Calculated properties

Compound & Space group & Functional & Remark & Pugh's ductility index (B/G) & Longitudinal sound velocity v_L [km s⁻¹] & Transverse wave speed c_T [km s⁻¹] & v_m [km s⁻¹] & θ_D [K] & Minimum lattice thermal conductivity κ_min [W/mK] \\
\hline
BaCa4Cu2N4 & P4/ncc & r2SCAN meta-GGA & - & 2.12 & 5.49 & 2.95 & 3.30 & 367 & 0.89 \\
Cu4Sb & I4/m, #87 & r2SCAN meta-GGA & metallic, and in good metals electrons carry most of the heat & 4.35 & 4.18 & 1.75 & 1.98 & 246 & 0.74 \\